Compound  Symmetry  Theory  Modulus of rigidity (G) [GPa]  Elastic modulus (E) [GPa]
Mg3WO6  P21/c  r2SCAN meta-GGA  89  225
LaAg5Cd7  Imm2, no. 44  r2SCAN meta-GGA  17  46